First-principles data

α-cristobalite SiO2(101) with 4.9 single silanols per nm², band of the Hf-O stretch of OH bonded to Hf (mixed with the bend of OH bonded to Hf; the 2nd highest in wavenumber of 3 such; one mode per cell) at the reacting site before the step Hf-O-H* + AlMe3 → Hf-O-AlMe2* + CH4 (earlier: HfCl4 binds at O-H and loses Cl as HCl, then H2O replaces the grafted group's Cl with OH, releasing HCl (three times)), 1.6 nm² cell; rev-vdW-DF2 (remark: not checked against measurements; less sure, as it couples to atoms that were held); integrated IR absorption intensity per cell, polarised along the surface normal 1.1 km/mol